First-principles data

* m-hafnium oxide, interstitial Mn (Mn$_\text{i}$): r2SCAN with HSE06 band edges (remark: a lower state may be missing) lowest stable charge -2 e
* alpha-germanium selenide, P atom occupying a Ge lattice site (P$_\text{Ge}$): r2SCAN+rVV10 with HSE06 band edges (remark: this method missed its lab check) highest stable charge 1 e, lowest stable charge -1 e
* hydroxylated α-Al$_2$O$_3$(0001) slab carrying 15.3 bridging OH groups per square nanometer of surface, Ru atom (in C8H10O2Ru; bonded to 6 C, and to O of the surface) of the adsorbed product of the step Ru(dmbd)(CO)3 → Ru(dmbd)(CO)2* + CO (dmbd = 2,3-dimethylbutadiene), θ = 0.73 nm⁻²: r2SCAN+rVV10 (remark: the product may have lower forms) shortest bond length Ru-C 1.88 Å, longest bond length Ru-C 2.24 Å, bond length Ru-O (to the surface) 2.33 Å, height above the adsorbate-free surface's top heavy atom 2.4 Å
* XeF$_2$ adsorbed on TiN(111) terminated by a complete O layer on the sites of the next N layer, molecular adsorbate, areal density 1.08 nm⁻²: r2SCAN+rVV10 (remark: an idealized termination; at best metastable, as a reacted form is lower in r2SCAN+rVV10) shortest nonbonded distance from adsorbate F to surface Ti 3.28 Å, largest change in Xe-F bond length on adsorption 0.008 Å